DFT results

Within r2SCAN, Al2B4PN5 (C222) is found to have a theoretical density of 3.291 g/cc, a mean distance to the closest neighbouring atom of 1.709 Å, an a-axis lattice constant of 4.041 Å, a b of 12.27 Å, a unit-cell parameter c of 4.034 Å and an average distance from N to its 2 nearest neighbors of 1.676 Å.
Within PBE, ordered Hf$_{0.5}$Ti$_{0.5}$H (Pm) is found to have a theoretical density of 8.389 g/cc, a mean distance to the closest neighbouring atom of 1.913 Å, an a-axis lattice constant of 5.646 Å, a b of 3.115 Å, a unit-cell parameter c of 7.733 Å and a conventional unit cell angle β of 94.41 deg.
Within LDA, WTeMo2O12 (Imm2) is found to have a theoretical density of 5.367 g/cc, a mean distance to the closest neighbouring atom of 1.852 Å, an a-axis lattice constant of 7.519 Å, a b of 7.523 Å, a unit-cell parameter c of 7.607 Å and an average distance from W to its 5 nearest neighbors of 1.864 Å.
Be$_{2}$Ge$_{2}$As$_{3}$P (Pm) was studied in PBE, where its theoretical density equals 4.395 g/cc, its mean distance to the closest neighbouring atom equals 2.289 Å, its a-axis lattice constant equals 6.623 Å, its b equals 3.822 Å, its unit-cell parameter c equals 6.633 Å and its conventional unit cell angle β equals 109.5 deg.
Within PBE, Li$_{8}$H$_{6}$O$_{6}$BrCl (Pm) is found to have a theoretical density of 1.728 g/cc, a mean distance to the closest neighbouring atom of 1.467 Å, an a-axis lattice constant of 5.444 Å, a b of 7.536 Å, a unit-cell parameter c of 6.408 Å and a conventional unit cell angle β of 94.14 deg.
Within PBEsol, ZnAl$_{3}$ (P6$_{3}$/mmc) is found to have a theoretical density of 3.799 g/cc, a mean distance to the closest neighbouring atom of 2.777 Å, an a-axis lattice constant of 5.565 Å, a unit-cell parameter c of 4.769 Å, an average distance from Al to its 12 nearest neighbors of 2.829 Å and an average distance from Zn to its 12 nearest neighbors of 2.828 Å.
Cu$_{3}$In$_{2}$ScO$_{6}$ (C2/m) was studied in PBEsol, where its theoretical density equals 5.806 g/cc, its mean distance to the closest neighbouring atom equals 1.907 Å, its a-axis lattice constant equals 5.685 Å, its b equals 9.847 Å, its unit-cell parameter c equals 6.037 Å and its conventional unit cell angle β equals 108.2 deg.
Within PBEsol, TiHf$_{2}$Pb$_{3}$O$_{9}$ (P3m1) is found to have a theoretical density of 9.643 g/cc, a mean distance to the closest neighbouring atom of 2.077 Å, an a-axis lattice constant of 5.724 Å, a unit-cell parameter c of 7.104 Å and an average distance from Hf to its 6 nearest neighbors of 2.072 Å.
Within r2SCAN, Ti$_{2}$ZrHfSi$_{8}$ (Cm) is found to have a theoretical density of 5.318 g/cc, a mean distance to the closest neighbouring atom of 2.522 Å, an a-axis lattice constant of 7.196 Å, a b of 7.209 Å, a unit-cell parameter c of 7.328 Å and a conventional unit cell angle β of 104.2 deg.
Within PBEsol, Ga$_{6}$PN$_{5}$ (Cm) is found to have a theoretical density of 5.513 g/cc, a mean distance to the closest neighbouring atom of 1.792 Å, an a-axis lattice constant of 5.654 Å, a b of 9.810 Å, a unit-cell parameter c of 5.934 Å and a conventional unit cell angle β of 108.1 deg.
WMo$_{2}$Ta$_{3}$N$_{6}$ (P3) was studied in PBEsol, where its theoretical density equals 12.61 g/cc, its mean distance to the closest neighbouring atom equals 2.050 Å, its a-axis lattice constant equals 5.150 Å, its unit-cell parameter c equals 5.747 Å, its average distance from Mo to its 3 nearest neighbors equals 2.073 Å and its average distance from W to its 3 nearest neighbors equals 1.997 Å.
Within rev-vdW-DF2, Si3GeP4Br4 (C2) is found to have a theoretical density of 3.037 g/cc, a mean distance to the closest neighbouring atom of 2.232 Å, an a-axis lattice constant of 7.809 Å, a b of 11.47 Å, a unit-cell parameter c of 7.469 Å and a conventional unit cell angle β of 101.1 deg.
Within PBE, ordered Cd$_{0.75}$Zn$_{0.25}$Te (P$\bar{4}$3m) is found to have a theoretical density of 5.499 g/cc, a mean distance to the closest neighbouring atom of 2.760 Å, an a-axis lattice constant of 6.508 Å and an average distance from Te to its 4 nearest neighbors of 2.820 Å.
rhombohedral In2GaAlO6 (R3) was studied in PBE, where its theoretical density equals 6.353 g/cc, its mean distance to the closest neighbouring atom equals 1.976 Å, its a-axis lattice constant equals 5.265 Å, its unit-cell parameter c equals 13.80 Å, its average distance from In to its 6 nearest neighbors equals 2.209 Å and its average distance from Ga to its 6 nearest neighbors equals 2.053 Å.
Pb$_{2}$Cs$_{2}$BrCl$_{5}$ (I4/mmm) was studied in r2SCAN, where its theoretical density equals 4.173 g/cc, its mean distance to the closest neighbouring atom equals 3.083 Å, its a-axis lattice constant equals 8.014 Å, its unit-cell parameter c equals 11.62 Å, its average distance from Br to its 2 nearest neighbors equals 2.967 Å and its average distance from Cl to its 2 nearest neighbors equals 2.835 Å.
Within PBEsol, ScYB$_{4}$ (Immm) is found to have a theoretical density of 4.507 g/cc, a mean distance to the closest neighbouring atom of 2.095 Å, an a-axis lattice constant of 3.201 Å, a b of 5.545 Å, a unit-cell parameter c of 7.351 Å and an average distance from Sc to its 12 nearest neighbors of 2.603 Å.
Within PBEsol, ordered BaTe$_{0.25}$S$_{0.75}$ (Pm$\bar{3}$m) is found to have a theoretical density of 4.647 g/cc, a mean distance to the closest neighbouring atom of 3.256 Å, an a-axis lattice constant of 6.513 Å, an average distance from S to its 6 nearest neighbors of 3.256 Å and an average distance from Te to its 6 nearest neighbors of 3.256 Å.
Within PBEsol, ordered HgSe$_{0.75}$S$_{0.25}$ (P$\bar{4}$3m) is found to have a theoretical density of 7.938 g/cc, a mean distance to the closest neighbouring atom of 2.597 Å, an a-axis lattice constant of 6.074 Å, an average distance from S to its 4 nearest neighbors of 2.564 Å and an average distance from Se to its 4 nearest neighbors of 2.653 Å.
Within PBEsol, Al$_{3}$Li$_{5}$Ca$_{4}$ (P2/m) is found to have a theoretical density of 1.646 g/cc, a mean distance to the closest neighbouring atom of 3.014 Å, an a-axis lattice constant of 5.858 Å, a b of 5.720 Å, a unit-cell parameter c of 8.311 Å and a conventional unit cell angle β of 90.66 deg.
Within PBEsol, TiZr$_{2}$Si$_{3}$O$_{12}$ (P2) is found to have a theoretical density of 2.937 g/cc, a mean distance to the closest neighbouring atom of 1.690 Å, an a-axis lattice constant of 5.561 Å, a b of 5.742 Å, a unit-cell parameter c of 9.088 Å and a conventional unit cell angle β of 99.35 deg.
Within PBE, Ca$_{2}$Cs$_{2}$Br$_{5}$Cl (I4/mmm) is found to have a theoretical density of 3.463 g/cc, a mean distance to the closest neighbouring atom of 3.066 Å, an a-axis lattice constant of 8.178 Å, a unit-cell parameter c of 11.20 Å, an average distance from Br to its 2 nearest neighbors of 2.889 Å and an average distance from Cl to its 2 nearest neighbors of 2.722 Å.
Mg2SnGeN4 (Pc) was studied in PBEsol, where its theoretical density equals 4.781 g/cc, its mean distance to the closest neighbouring atom equals 1.964 Å, its a-axis lattice constant equals 5.643 Å, its b equals 6.752 Å, its unit-cell parameter c equals 5.630 Å and its conventional unit cell angle β equals 106.6 deg.
LiBiHf2O6 (R3) was studied in PBEsol, where its theoretical density equals 8.691 g/cc, its mean distance to the closest neighbouring atom equals 2.078 Å, its a-axis lattice constant equals 5.581 Å, its unit-cell parameter c equals 14.21 Å and its average distance from Hf to its 3 nearest neighbors equals 2.024 Å.
LaTh3Zn2 (Fmm2) was studied in r2SCAN, where its theoretical density equals 9.820 g/cc, its mean distance to the closest neighbouring atom equals 3.049 Å, its a-axis lattice constant equals 5.463 Å, its b equals 10.90 Å, its unit-cell parameter c equals 10.96 Å and its average distance from Th to its 15 nearest neighbors equals 3.615 Å.
Within PBEsol, CdGa2Se4 (P-42m) is found to have a theoretical density of 5.319 g/cc, a mean distance to the closest neighbouring atom of 2.462 Å, an a-axis lattice constant of 5.479 Å, a unit-cell parameter c of 5.905 Å and an average distance from Ga to its 4 nearest neighbors of 2.437 Å. In the lab, CdGa2Se4 (defect chalcopyrite, I-4) shows a density of 5.32 g/cm³.
Within r2SCAN, Si2SnGe (P-4m2) is found to have a theoretical density of 4.252 g/cc, a mean distance to the closest neighbouring atom of 2.474 Å, an average distance from Sn to its 4 nearest neighbors of 2.568 Å and an average distance from Ge to its 4 nearest neighbors of 2.443 Å.
Within PBEsol, InGaAl2O6 (R3) is found to have a theoretical density of 5.654 g/cc, a mean distance to the closest neighbouring atom of 1.922 Å, an a-axis lattice constant of 5.035 Å, a unit-cell parameter c of 13.43 Å, an average distance from In to its 6 nearest neighbors of 2.172 Å and an average distance from Ga to its 6 nearest neighbors of 2.009 Å.
Ga$_{3}$Al$_{5}$In$_{2}$N$_{10}$ (Pm) was studied in PBEsol, where its theoretical density equals 6.251 g/cc, its mean distance to the closest neighbouring atom equals 2.086 Å, its a-axis lattice constant equals 5.172 Å, its b equals 2.985 Å, its unit-cell parameter c equals 12.40 Å and its conventional unit cell angle β equals 98.01 deg.
Within PBEsol, Ca$_{2}$Cl$_{3}$F (Pn$\bar{3}$m) is found to have a theoretical density of 2.589 g/cc, a mean distance to the closest neighbouring atom of 2.776 Å, an a-axis lattice constant of 6.412 Å, an average distance from F to its 4 nearest neighbors of 2.776 Å and an average distance from Cl to its 4 nearest neighbors of 2.776 Å.
Within PBEsol, BiY$_{3}$O$_{4}$S$_{2}$ (Amm2) is found to have a theoretical density of 6.065 g/cc, a mean distance to the closest neighbouring atom of 2.387 Å, an a-axis lattice constant of 5.303 Å, a b of 5.309 Å, a unit-cell parameter c of 11.74 Å and an average distance from S to its 20 nearest neighbors of 3.417 Å.
Within PBEsol, GaSc$_{3}$YN$_{5}$ (P1) is found to have a theoretical density of 5.210 g/cc, a mean distance to the closest neighbouring atom of 2.178 Å and an average distance from Ga to its 6 nearest neighbors of 2.251 Å.
Within PBEsol, SnZrHfGeO$_{8}$ (Pm) is found to have a theoretical density of 6.976 g/cc, a mean distance to the closest neighbouring atom of 1.997 Å, an a-axis lattice constant of 4.711 Å, a b of 3.152 Å, a unit-cell parameter c of 9.442 Å and a conventional unit cell angle β of 90.70 deg.